Simulation summary

Formula  Space group  Case  Method  Remark  Result
La2ZnCdSi2  C2  -  WC  -  average DOS within approximately ±0.4 eV of the Fermi level 0.659 states/eV per atom
Sb3AsTe3  C2/m  -  HSE06+D3(BJ)  -  average DOS within approximately ±0.4 eV of the Fermi level 0.123 states/eV per atom
D022 NbAl3  -  substitutional tungsten impurity at the aluminum site (site 2 of 2), site fraction 1/27  PBEsol  -  energy of substitution 2.57 eV
Mg2VO3  Immm  -  r2SCAN  -  highest spin moment of any atom 2.283 μB
Pt7Cu  Fm-3m  substitutional tin impurity at the copper site, 12.5% Sn substitution  SOGGA11  -  average DOS within approximately ±0.4 eV of the Fermi level 1.169 states/eV per atom
InGa3BP5  R3m  (11-20) surface, 7.6 Å film  r2SCAN  -  calculated smallest direct gap 1.478 eV
KIrF6  R-3m  -  PBEsol  -  bulk modulus B0 17 GPa
WMo  -  (111) film, about 7 Å thick  HISS  -  work function Φ 4.29 eV
WAl  -  (001)-oriented film, approx. thickness: 12 Å, orientation: {100} (parent cubic basis)  PBEsol  -  a-axis lattice constant 3.239 Å; mean nearest-neighbour (NN) spacing 2.689 Å; thickness excluding van der Waals radii 9.977 Å
In3Ga3As4Sb2  Pm  substitutional tellurium impurity at the arsenic site (site 4 of 4), site fraction 1/8  r²SCAN+SOC  doubtful: it includes the strain energy of another functional's geometry  energy of substitution 0.43 eV
Fe6PtNi2  C2/m  -  PBEsol  -  average DOS within approximately ±0.2 eV of the Fermi level 0.931 states/eV per atom; near-EF spin polarization -25.01 %; highest spin moment of any atom 2.615 μB
M-YTaO4  C2/c  substitutional iridium impurity at the tantalum site, site fraction 1/4  PBEsol  -  net magnetic moment of the simulation cell (spin only) 2 μB; highest spin moment of any atom 0.848 μB
ZrVI6  P-31m  neutral argon at an interstitial site, 24 atoms per supercell  r2SCAN  not the ground state  calculated max. energy gap near EF 0.638 eV; calculated HOMO-LUMO energy gap ΔEHL 0.638 eV
antiperovskite Ca3SnO  Pm-3m  substitutional phosphorus impurity at the tin site, site fraction 1/8  HSE06  doubtful  net magnetic moment of the simulation cell (spin only) 1.002 μB
Na2PtTe2  Cmc21  -  r2SCAN  -  a-axis lattice constant 3.939 Å; b 11.50 Å; c 12.13 Å; mass density 5.998 g/cm³; mean nearest-neighbour (NN) spacing 2.840 Å; minimum atomic pair distance r_min 2.649 Å
NbNiCuAl  F-43m  (110) surface, 6.3 Å film  HSE06  -  calculated VBM–CBM gap 0.00 eV